formula; symmetry; system; functional; remark; energy relative to the ordered R3 structure [meV/atom]
In3S6Sc; R32; R32 site ordering, fraction of unlike pairs = 38%; vdW-DF-cx; doubtful: it includes the strain energy of another functional's geometry; -0.289